DFT results

Formula & System & Functional & Remark & Transition-state energy relative to the separately adsorbed reactants [eV] \\
\hline
the reaction CH2CHCHC* + O* → CHCHCHC* + OH* on Ru(10-11) & - & RPBE//rev-vdW-DF2 & a lower path, on which other bonds change too, may exist & 1.61 \\
MoO$_2$Cl$_2$_ads + Si(CH$_3$)$_3$_ads → MoO$_2$Cl_ads + SiCl(CH$_3$)$_3$_ads over Mo(110) & - & RPBE//rev-vdW-DF2 & - & 1.80 \\
conversion of hexafluoroacetylacetonate and NH$_3$ to hexafluoroacetylacetone (enol) and NH$_2$ on iridium (211) (all species adsorbed) & Hhfac: hexafluoroacetylacetone (enol), hfac: hexafluoroacetylacetonate & rev-vdW-DF2 & this method missed its lab check; a lower minimum lies just before the saddle & 1.19 \\
the reaction Rh(acac)2* + H* → Rh(acac)* + Hacac* on Rh(111) & Hacac: acetylacetone (enol), acac: acetylacetonate & r2SCAN+rVV10//rev-vdW-DF2 & the same calculation in rev-vdW-DF2 missed its lab check; only an estimate, as no saddle converged; the slab's lower magnetic state isn't used & 1.96 \\